DFT results

tetragonal Cu-Sn compound CuSn₄ (space group P4/nbm) was studied in HSEsol+SOC, where its density of states within about 0.2 eV of the Fermi energy equals 0.361 states/eV per atom.
Within r²SCAN, calcium-site titanium in orthorhombic ZrCaO₃ (space group Pnma) (1 in 8) is found to have a total magnetization of the cell of 2 μB and a max. atomic spin moment m_s of 1.379 μB.
The (110) surface plane of triclinic CaSbO₄ (space group P-1) (11.4 Å film) was studied in LDA, where its calculated smallest direct gap equals 2.296 eV.
A (100)-oriented slab of mercury zinc sulfide HgZnS₂ (about 10 Å thick (on the ordered crystal's own axes), with Se for the outermost S) was studied in r²SCAN-L, where its IP equals 5.71 eV.
Within GGA-PBEsol, the (100) surface of MgY4In3 (space group I4/mmm) (10.5 Å film) is found to have a surface energy γ of 1.06 J m-2.
Within vdW-DF2, the (101) surface plane of tetragonal iridium silicide Ir₃Si (space group I4/mcm) (10.9 Å film) is found to have a density of states within about 0.2 eV of the Fermi energy of 0.790 states/eV per atom.
Within WC, indium-site zinc (6-fold site) in rhombohedral indium bismuth sulfide In₃Bi₃S₈ (space group R-3m) (1 in 6) (remark: doubtful: it includes the strain energy of another functional's geometry) is found to have a substitutional energy of -0.08 eV.
Within GGA-PBEsol, ThCr2Si2-type Co₂SrSi₂ is found to have an atomic volume of 15.9 Å³/atom.
A neutral La vacancy in LaPtSi2 (space group Cmcm) (32-atom cell, from the pure elements) was studied in SG4 (remark: doubtful: it includes the strain energy of another functional's geometry), where its E_f equals 5.40 eV.
Within GGA-PBEsol, Ba4ZnAg2Al (space group Pmm2) (remark: doubtful: the cell and its end members may not have kept one structure) is found to have an energy of mixing ΔE_mix (reference states: Ba₄Zn₃Al and Ba₄Ag₃Al, both in space group Pmm2) of 7.638 meV/atom.
Ti3Ni2Si4 (space group C2/m) was studied in GGA-PBEsol, where its Debye temperature (elastic) equals 544.9 K.
Selenium-site arsenic in tetragonal Na₂CsSbSe₄ (space group I-42m) (1 in 16) was studied in LDA, where its total magnetization of the cell equals 1 μB and its max. atomic spin moment m_s equals 0.284 μB.